CuCdAlTe3 [Cm] by derived from the RPA on the volume (on r2SCAN's orbitals) -> theoretical density from the RPA equilibrium volume 5.471 g/cm3